With r²SCAN, we obtain for Al7Mg6 in R-3m (face: (0 0 1), rich: Al) a surface formation energy of the most stable termination of the (001) facet at the upper limit of the aluminum chemical potential of 0.60 J/m² and a WF of the (001) termination with the lowest surface energy at the Al-rich chemical potential limit of 3.75 eV.